Computed values

Within transition-state theory on HSE06-D3(BJ)//r2SCAN+rVV10, H2O adsorbed on a full inhibitor layer of butylphosphonic acid (bound by BuPO3H2 + OH* → PC4H10O3* + H2O; 4.7 per nm²) on a-Ta<sub>2</sub>O<sub>5</sub> (4.7 OH/nm²) (1.27 nm² supercell) (remark: r2SCAN+rVV10 missed its lab check on layers' densities and losses; one patch of a glass that a learned potential made; the reference surface relaxed to a lower form; the slab has a lower form) is found to have an Arrhenius activation energy for molecular desorption (250 °C) of 0.45 eV, a 150 °C rate constant for desorption as the intact molecule, as log10(k/s⁻¹) of 10.5, a 250 °C rate constant for desorption as the intact molecule, as log10(k/s⁻¹) of 11.6, a 350 °C rate constant for desorption as the intact molecule, as log10(k/s⁻¹) of 12.3 and a 450 °C rate constant for desorption as the intact molecule, as log10(k/s⁻¹) of 12.7.
MoOCl4 adsorbed on a full inhibitor layer of butanethiol (bound by BuSH → C4H9S* + ½ H2; 5.9 per nm²), less one molecule per cell, on bare Mo(110) surface (1.54 nm² supercell) was studied in transition-state theory on r2SCAN+rVV10 (remark: not checked against measurements; the inhibitors move aside, over an unknown barrier; with estimated vibrations), where its Arrhenius activation energy for molecular desorption (400 °C) equals 4.89 eV, its log10 of the pre-exponential factor for molecular desorption in s⁻¹ at 400 °C equals 17.6, its 250 °C rate constant for desorption as the intact molecule, as log10(k/s⁻¹) equals -29.6, its 400 °C rate constant for desorption as the intact molecule, as log10(k/s⁻¹) equals -19.0 and its 550 °C rate constant for desorption as the intact molecule, as log10(k/s⁻¹) equals -12.4.
Within transition-state theory on r2SCAN+rVV10, tetrakis(ethylmethylamido)hafnium adsorbed on a full inhibitor layer of acetylacetone (enol) (bound by Hacac → C5H7O2* + ½ H2; 2.5 per nm²) on bare Ru(0001) surface (1.57 nm² supercell) (remark: not checked against measurements; with estimated vibrations) is found to have an Arrhenius activation energy for molecular desorption (250 °C) of 1.04 eV, a log10 of the pre-exponential factor for molecular desorption in s⁻¹ at 250 °C of 20.4, a 150 °C rate constant for desorption as the intact molecule, as log10(k/s⁻¹) of 8.1, a 250 °C rate constant for desorption as the intact molecule, as log10(k/s⁻¹) of 10.5 and a 350 °C rate constant for desorption as the intact molecule, as log10(k/s⁻¹) of 12.0.
Within transition-state theory on r2SCAN+rVV10, SiH2I2 adsorbed on a full inhibitor layer of (dimethylamino)trimethylsilane (bound by SiMe3(NMe2) → SiC5H14N* + ½ H2; 2.0 per nm²), less one molecule per cell, on bare W(110) (1.48 nm² cell) (remark: not checked against measurements; with estimated vibrations) is found to have an Arrhenius activation energy for molecular desorption (400 °C) of 3.52 eV, a log10 of the pre-exponential factor for molecular desorption in s⁻¹ at 400 °C of 17.3, a 250 °C rate constant for desorption as the intact molecule, as log10(k/s⁻¹) of -16.7, a 400 °C rate constant for desorption as the intact molecule, as log10(k/s⁻¹) of -9.1 and a 550 °C rate constant for desorption as the intact molecule, as log10(k/s⁻¹) of -4.3.
Hf(NO3)4 adsorbed on a full inhibitor layer of acetylacetone (enol) (bound by Hacac + NH2* → C5H7O2* + NH3; 3.4 per nm²) on amorphous Si<sub>3</sub>N<sub>4</sub> with surface densities of 4.3 NH<sub>2</sub> and 4.3 NH per nm² (1.16 nm² supercell) was studied in transition-state theory on optB88-vdW//r2SCAN+rVV10 (remark: not checked against measurements; one patch of a glass that a learned potential made; the slab has a lower form; with estimated vibrations), where its Arrhenius activation energy for molecular desorption (250 °C) equals 1.62 eV, its 150 °C rate constant for desorption as the intact molecule, as log10(k/s⁻¹) equals 1.3, its 250 °C rate constant for desorption as the intact molecule, as log10(k/s⁻¹) equals 5.0 and its 350 °C rate constant for desorption as the intact molecule, as log10(k/s⁻¹) equals 7.5.
Bis(acetylacetonato)dicarbonylruthenium adsorbed on clean C54-TiSi<sub>2</sub>(001) (1.57 nm² supercell) was studied in transition-state theory on rev-vdW-DF2//r2SCAN+rVV10 (remark: not checked against measurements; a lower, reacted state exists; includes a rearrangement of the surface; the adsorbed molecule has a nearly broken bond; the slab has a lower form), where its Arrhenius activation energy for molecular desorption (250 °C) equals 4.28 eV, its 150 °C rate constant for desorption as the intact molecule, as log10(k/s⁻¹) equals -28.7, its 250 °C rate constant for desorption as the intact molecule, as log10(k/s⁻¹) equals -18.9, its 350 °C rate constant for desorption as the intact molecule, as log10(k/s⁻¹) equals -12.3 and its 450 °C rate constant for desorption as the intact molecule, as log10(k/s⁻¹) equals -7.6.
Bis(ethylcyclopentadienyl)ruthenium adsorbed on methylated amorphous SiO<sub>2</sub> with 2.8 Si-CH<sub>3</sub>/nm² and 1.4 OH/nm² (model of SiOCH) (1.45 nm² supercell) was studied in transition-state theory on HSE06-D3(BJ)//r2SCAN+rVV10 (remark: not checked against measurements; one patch of a glass that a learned potential made; the slab may have a lower form), where its Arrhenius activation energy for molecular desorption (250 °C) equals 0.86 eV, its 150 °C rate constant for desorption as the intact molecule, as log10(k/s⁻¹) equals 7.0, its 250 °C rate constant for desorption as the intact molecule, as log10(k/s⁻¹) equals 9.0, its 350 °C rate constant for desorption as the intact molecule, as log10(k/s⁻¹) equals 10.3 and its 450 °C rate constant for desorption as the intact molecule, as log10(k/s⁻¹) equals 11.2.
Butanethiol adsorbed on dimerized Si(100)-(2×1) slab bearing one NH<sub>2</sub> per dimer along one side of the row and one H per dimer along the other (1.18 nm² supercell) was studied in transition-state theory on HSE06-D3(BJ)//r2SCAN+rVV10 (remark: not checked against measurements), where its Arrhenius activation energy for molecular desorption (250 °C) equals 0.50 eV, its 150 °C rate constant for desorption as the intact molecule, as log10(k/s⁻¹) equals 10.5, its 250 °C rate constant for desorption as the intact molecule, as log10(k/s⁻¹) equals 11.7, its 350 °C rate constant for desorption as the intact molecule, as log10(k/s⁻¹) equals 12.4 and its 450 °C rate constant for desorption as the intact molecule, as log10(k/s⁻¹) equals 13.0.